Calculated properties

r2SCAN+rVV10 gives a shorted capacitor of wurtzite Al0.67Sc0.33N (0001) between W(110) electrodes (8 cation planes thick, ordered alloy with zigzag chains of the rarer cation, bcc W strained to fit the film, abrupt single-domain model, with 1 N added for each outermost cation at its top interface, polarized away from the top interface, planes counted from the interface that the polarization points away from) (remark: not checked against measurements; an electrode reconstructed) a cation–anion polar displacement along the film normal in cation plane 7 of 0.46 Å and a cation–anion polar displacement along the film normal in cation plane 8 of 0.49 Å.